Calculated properties

With MACE-MPA-0 (machine-learned potential), we obtain for SrSbAsO6 (P312) an elastic stiffness coefficient c$_{44}$ of 38.22 GPa, a Poisson's ratio (Hill) of 0.285, a polycrystalline longitudinal elastic wave velocity v$_l$ of 5.809 km s⁻¹, a polycrystalline transverse sound velocity of 3.184 km s⁻¹ and a Debye temperature derived from elastic moduli of 438.9 K.